Computed values

r2SCAN+rVV10 gives the reaction O-H* + Hf(MeCp)2Me(OMe) → O-Hf(MeCp)2Me* + MeOH (Hf(MeCp)2Me(OMe) = methoxo(methyl)bis(methylcyclopentadienyl)hafnium) on OH-covered Cu₂O(100) (5.6 bridging OH per nm²), a model for native Cu oxide (1.43 nm² surface unit cell) an interatomic distance across the newly formed Hf–O bond in the relaxed product of 1.98 Å.

r2SCAN+rVV10 predicts that the reaction O-H* + Hf(MeCp)2Me2 → O-Hf(MeCp)Me2* + MeCpH (Hf(MeCp)2Me2 = dimethylbis(methylcyclopentadienyl)hafnium) on hydroxylated m-ZrO₂(1̄11) surface (4.5 bridging OH/nm²) (1.33 nm² surface unit cell) has an interatomic distance across the newly formed Hf–O bond in the relaxed product of 1.91 Å.

r2SCAN+rVV10 gives the reaction O-H* + Hf(MeCp)2Me2 → O-Hf(MeCp)2Me* + CH4 (Hf(MeCp)2Me2 = dimethylbis(methylcyclopentadienyl)hafnium) on a-SiO₂ slab with 4.1 surface OH per nm² (1.45 nm² surface unit cell) (remark: one patch of a glass that a learned potential made; the slab has a lower form) an interatomic distance across the newly formed Hf–O bond in the relaxed product of 2.07 Å.

r2SCAN+rVV10 predicts that the reaction O-H* + O-Hf(NEtMe)3* → (O)2Hf(NEtMe)2* + HNEtMe (later ligand exchange; following O-H* + Hf(NEtMe)4 → O-Hf(NEtMe)3* + HNEtMe; the grafted Hf is bonded to two O of the surface) on amorphous InGaZnO₄ with an areal OH density of 6.9 groups/nm² (surface cell area 1.16 nm²) (remark: may be largely strain; one patch of a glass that a learned potential made; other bonds change too) has an interatomic distance of the newly created Hf-O bond in the reaction product of 2.17 Å.

r2SCAN+rVV10 predicts that the reaction O-H* + HfCp2Cl2 → O-Hf(C5H5)2Cl* + HCl (HfCp2Cl2 = dichlorobis(cyclopentadienyl)hafnium) on amorphous TiO2 with 4.1 OH per nm² (1.46 nm² cell) (remark: one patch of a glass that a learned potential made) has an interatomic distance across the newly formed Hf–O bond in the relaxed product of 1.97 Å.

r2SCAN+rVV10 gives the reaction OH* + PhPO3H2 → C6H6O3P* + H2O (PhPO3H2 = phenylphosphonic acid) on a-HfO₂ slab with 6.7 surface OH per nm² (1.19 nm² surface unit cell) (remark: one patch of a glass that a learned potential made; other bonds change too) an interatomic distance across the newly formed Hf–O bond in the relaxed product of 2.29 Å.

r2SCAN+rVV10 predicts that the reaction O-H* + HfCl4 → O-HfCl3* + HCl on native cobalt oxide, modelled as wurtzite CoO(0001) with 5.7 bridging OH/nm² (1.40 nm² surface unit cell) (remark: other bonds change too) has an interatomic distance across the newly formed Hf–O bond in the relaxed product of 1.90 Å.

r2SCAN+rVV10 gives the reaction O-H* + Hf(OtBu)4 → O-Hf(OtBu)3* + tBuOH (first ligand exchange) on hydroxylated (0001) surface of α-Al₂O₃ with a bridging OH density of 15.3 nm⁻² (surface cell area 1.37 nm²) an interatomic distance of the newly created Hf-O bond in the reaction product of 2.03 Å.

r2SCAN+rVV10 gives the reaction O-H* + HfCl4 → O-HfCl3* + HCl (first ligand exchange) on hydroxylated hexagonal La₂O₃(0001) at a coverage of 10.0 OH per nm² (surface cell area 1.20 nm²) (remark: other bonds change too) an interatomic distance of the newly created Hf-O bond in the reaction product of 1.93 Å.

r2SCAN+rVV10 gives the reaction O-H* + Hf(NMe2)4 → O-Hf(NMe2)3* + HNMe2 (first ligand exchange) on hydroxylated bixbyite In2O3(111), with 3.4 bridging OH per nm² (1.78 nm² cell) an interatomic distance of the newly created Hf-O bond in the reaction product of 2.12 Å.

r2SCAN+rVV10 gives the reaction Hf(NMe2)4 → Hf(NMe2)3* + NMe2* (dissociative adsorption) on clean β-Ga₂O₃(010) (surface cell area 1.37 nm²) an interatomic distance of the newly created Hf-O bond in the reaction product of 1.89 Å and an interatomic distance of the newly created N-Ga bond in the reaction product of 2.01 Å.

r2SCAN+rVV10 predicts that the reaction O-H* + HfCpCl3 → O-Hf(C5H5)Cl2* + HCl (HfCpCl3 = trichloro(cyclopentadienyl)hafnium) on (0001) surface of β-Si₃N₄ with 6.0 OH and 6.0 NH groups per square nanometre (1.50 nm² surface unit cell) (remark: the slab has a lower form) has an interatomic distance across the newly formed Hf–O bond in the relaxed product of 1.92 Å.

r2SCAN+rVV10 predicts that the reaction O-H* + Hf(OiPr)4 → O-Hf(OiPr)3* + iPrOH (Hf(OiPr)4 = tetraisopropoxohafnium) on amorphous MoO₃ with 4.1 OH/nm² (model of the native oxide on Mo) (1.46 nm² surface unit cell) (remark: one patch of a glass that a learned potential made) has an interatomic distance across the newly formed Hf–O bond in the relaxed product of 2.04 Å.

r2SCAN+rVV10 gives the reaction O-H* + HfCp2Cl2 → O-Hf(C5H5)2Cl* + HCl (HfCp2Cl2 = dichlorobis(cyclopentadienyl)hafnium) on amorphous WO3 with 4.1 OH per nm² (a model of tungsten's native oxide) (1.46 nm² cell) (remark: a structure isn't fully relaxed; one patch of a glass that a learned potential made) an interatomic distance across the newly formed Hf–O bond in the relaxed product of 2.07 Å.